First-principles data

| compound | system | theory | remark | result |
|---|---|---|---|---|
| an As vacancy near the interface of HfO2 on GaAs(110) | 0.9 Å into the GaAs from interface 1, the upper (110) face of GaAs against HfO2, at a site bonded to 3 Ga + 1 Hf | HSE | one site in one model | net spin moment (charge state +1) 0.00 μB; shortest distance across the vacancy, Ga-Ga (charge state +1) 2.61 Å |
| O vacancy near the interface of Hf0.5Zr0.5O2/SiO2 on Si(001) | 1.7 Å into the amorphous Hf0.5Zr0.5O2 from interface 2, the first interface of SiO2 with Hf0.5Zr0.5O2, at a site bonded to 3 Hf | HSE | one site in one model | net spin moment (charge state +2) 0.00 μB; shortest distance across the vacancy, Hf-Hf (charge state +2) 3.59 Å |
| C in place of Si close to the boundary between the SiO2 film and the 4H-SiC(11-20) substrate | 4.8 Å into the amorphous SiO2 from interface 2, at a site bonded to 4 O | HSE | one site in one model | net spin moment (charge state 0) 0.00 μB; length of the C atom's shortest bond, to O (charge state 0) 1.371 Å; intrinsic atomic orbital (IAO) charge of the C atom (charge state 0) 0.80 e |
| an O vacancy with added N near the interface of amorphous La2O3 on amorphous HfO2 | 0.5 Å into the amorphous HfO2 from interface 1 | HSE | one site in one model | net spin moment (charge state +3) 0.00 μB; length of the N atom's shortest bond, to O (charge state +3) 1.394 Å; intrinsic atomic orbital (IAO) charge of the N atom (charge state +3) -0.13 e |
| near-interface Ga_Si in a-SiO2/a-InGaZnO4 (model 2) | 0.6 Å into the amorphous SiO2 from interface 1, at a site bonded to 4 O | HSE | one site in one model | net spin moment (charge state 0) 1 μB; length of the Ga atom's shortest bond, to O (charge state 0) 1.809 Å; intrinsic atomic orbital (IAO) charge of the Ga atom (charge state 0) 1.11 e; largest Hirshfeld spin of one atom, on O (charge state 0) 0.67 μB |
| interstitial oxygen near the interface between amorphous HfO2 and the underlying amorphous Al2O3 | 3.1 Å into the amorphous HfO2 from interface 1, bonded to 2 Hf + 1 O at charge +2, bonded to 3 Hf at charge -2 | HSE | one site in one model; the defect moves or rebonds away from this site | net spin moment (charge state 0) 0.00 μB; length of the O atom's shortest bond, to O (charge state 0) 1.462 Å; intrinsic atomic orbital (IAO) charge of the O atom (charge state 0) -0.44 e |
| substitutional Ge at the Ga dangling-bond site (three N neighbours) near the interface between SiO2 and the polar faces of Al0.25Ga0.75N | 0.6 Å into the Al0.25Ga0.75N from interface 1, the metal face, (0001), of Al0.25Ga0.75N against SiO2 | HSE | one site in one model | net spin moment (charge state 0) 0.00 μB; length of the Ge atom's shortest bond, to N (charge state 0) 2.058 Å; intrinsic atomic orbital (IAO) charge of the Ge atom (charge state 0) 0.67 e |
| V_O + F near the interface of a-ZrO2 on a-Al2O3 | 0.1 Å into the amorphous Al2O3 from interface 1 | HSE | one site in one model | net spin moment (charge state +1) 0.00 μB; length of the F atom's shortest bond, to Al (charge state +1) 1.827 Å; intrinsic atomic orbital (IAO) charge of the F atom (charge state +1) -0.52 e |
| gallium vacancy near the interface of HfO2 with the (0001) surface of GaN | 6.1 Å into the GaN from interface 1, the Ga face, (0001), of GaN against HfO2, at a site bonded to 4 N | HSE | one site in one model | net spin moment (charge state -1) 2 μB; shortest distance across the vacancy, N-N (charge state -1) 3.37 Å; largest Hirshfeld spin of one atom, on N (charge state -1) 0.74 μB |
| Ge vacancy near the Al2O3/Ge(001) interface | 3.3 Å into the Ge from interface 1, the upper (001) face of Ge against Al2O3, at a site bonded to 4 Ge | HSE | one site in one model; its rebonding leaves an atom further out short of a bond | net spin moment (charge state +1) 1 μB; shortest distance across the vacancy, Ge-Ge (charge state +1) 3.25 Å; largest Hirshfeld spin of one atom, on Ge (charge state +1) 0.41 μB |
| O vacancy with added 2 F near the interface of SiO2 on relaxed Si0.5Ge0.5(001) | 0.0 Å into the amorphous SiO2 from interface 1 | HSE | one site in one model | net spin moment (charge state 0) 0.00 μB |
| N_O centre near the interface of Al2O3-capped Al0.25Ga0.75N(0001) | 2.9 Å into the amorphous Al2O3 from interface 2, the N face, (000-1), of Al0.25Ga0.75N against Al2O3, at a site bonded to 3 Al | HSE | one site in one model | net spin moment (charge state 0) 1 μB; length of the N atom's shortest bond, to Al (charge state 0) 1.796 Å; intrinsic atomic orbital (IAO) charge of the N atom (charge state 0) -0.77 e; largest Hirshfeld spin of one atom, on N (charge state 0) 0.74 μB |